First-principles data

MgPbF6 in R-3, (11-20) surface, 13.3 Å film / HSE12 / electron affinity: 6.0 eV
TiNbW2Al12 in Pmmm / HSE03 / near-Fermi-level density of states (DOS, window half-width ≈ 0.4 eV): 0.284 states/eV per atom
Mg2CdHgTe4 in Amm2, iodine-on-tellurium substitution (next to 1 Cd, 1 Hg and 2 Mg), 1/16 substitution / DFT (r2SCAN) / ΔE_sub: 0.6 eV
Li3PrSb2 in P-3m1 / PBEsol+U+SOC / near-Fermi-level density of states (DOS, window half-width ≈ 0.2 eV): 0.075 states/eV per atom / largest local magnetic moment (spin contribution): 1.882 μ_B / maximum magnitude of the site-projected orbital moment: 1.361 μ_B